First-principles data

Task: estimate the DFT (r2SCAN) result for a Ga atom (bonded to 5 O; 3.41 Å from the defect) at interstitial H (charge -1; as a hydroxyl; nearest metals In at 2.5 Å, Ga at 2.6 Å, Ga at 2.6 Å, In at 3.0 Å and Ga at 3.2 Å) in amorphous In-Ga oxide (In:Ga = 1:5) (remark: not checked against measurements; a learned potential made the glass; metals trap two of the electrons, and in HSE06 such forms are almost never as stable as charge +1; without the cell's charged background, about 0.2 eV higher per unit of positive charge; with the core hole its sign may differ).
Answer: initial-state Ga 1s binding energy relative to the average for gallium in the defect-free film 0.04 eV and initial-state Ga 1s core-level binding energy shift relative to the same atom in the defect-free structure -0.13 eV

Q: What does DFT (r2SCAN) give for a Ga atom (bonded to 4 O; 3.50 Å from the defect) at an O vacancy (charge 0; the missing O was bonded to 2 Ga and 1 Zn; nearest metals Ga at 1.6 Å, Ga at 1.7 Å, Zn at 2.6 Å, Ga at 3.0 Å and Ga at 3.3 Å) in amorphous Ga-Zn oxide (Ga:Zn = 5:1) (remark: not checked against measurements; a learned potential made the glass; with the core hole its sign may differ)?
A: The initial-state Ga 1s binding energy relative to the average for gallium in the defect-free film is 0.02 eV and the initial-state Ga 1s core-level binding energy shift relative to the same atom in the defect-free structure is 0.15 eV.